α-cristobalite SiO2(101) with a single-silanol density of 4.9 nm⁻², band of the Ge-O stretch of OH bonded to Ge (one mode per cell) at the reacting site before the step Ge-O-H* + Hf(NMe2)4 → Ge-O-Hf(NMe2)3* + HNMe2 (earlier: GeCl4 binds at O-H and loses Cl as HCl, then H2O replaces the grafted group's Cl with OH, releasing HCl (three times)), 1.6 nm² supercell / PBEsol (remark: not checked against measurements; rough, from few k-points) / infrared band strength per cell, summed over the two in-plane axes: 57 km/mol
clean Si(001)-2×1, band of the Ge-C stretch of CH3 bonded to Ge (mixed with the twist of GeH2 bonded to C and Si; 2 modes per cell) at the reacting site after the step GeH3CH3(g) → GeH2CH3* + H* (at the two atoms of one dimer (bare Si and bare Si)), 2.4 nm² cell / rev-vdW-DF2 (remark: not checked against measurements; the product may have lower forms) / IR intensity per cell with the field normal to the surface: 7.9 km/mol